WTeMo2O12 (space group P4, No. 75) by PBEsol => lattice constant a 5.241 Å, unit-cell edge length c 7.698 Å, D_calc 5.461 g/cm^3, mean NN distance 1.852 Å, mean nearest-neighbour (NN) distance of molybdenum for a coordination number of 6 1.903 Å
BN (boron nitride) (space group Fmm2, No. 42), nitrogen-site carbon (C(N)), biaxial ε∥ = +0.75% on (010), doping level 1/12 by rev-vdW-DF2 => lattice constant a 2.531 Å, lattice parameter b 6.511 Å, unit-cell edge length c 4.377 Å, average distance from the dopant site to its 3 nearest neighbors 1.515 Å, relative change in volume per atom -0.742 %
AlGaIn3As5 (space group R3m, No. 160) by PBEsol => lattice constant a 4.189 Å, unit-cell edge length c 51.37 Å, D_calc 5.207 g/cm^3, mean NN distance 2.525 Å, shortest interatomic distance 2.449 Å
NiCoRuSi6 (space group Imm2, No. 44) by PBE => lattice constant a 3.822 Å, lattice parameter b 5.576 Å, unit-cell edge length c 11.59 Å, D_calc 5.205 g/cm^3, mean NN distance 2.339 Å, shortest interatomic distance 2.319 Å
NiO (nickel(II) oxide) (space group R-3m, No. 166) by PBEsol => lattice constant a 2.925 Å, unit-cell edge length c 7.075 Å [measured: a = 4.18 Å (NaCl type, rhombohedrally distorted)]
Hf3SrBa2O9 (space group Cmmm, No. 65), oxygen-site nitrogen (N(O)) (site 4 of 4), substituted fraction x = 1/18 by PBE => lattice constant a 5.934 Å, lattice parameter b 17.75 Å, unit-cell edge length c 4.200 Å, average distance from the dopant site to its 2 nearest neighbors 2.161 Å, relative change in volume per atom 0.405 %
CrCuBr4 (space group P2/m, No. 10) by rVV10 => lattice constant a 5.988 Å, lattice parameter b 3.726 Å, unit-cell edge length c 6.684 Å
Ag6LiNa (space group C2/m, No. 12) by PBE => lattice constant a 9.458 Å, lattice parameter b 4.111 Å, unit-cell edge length c 8.295 Å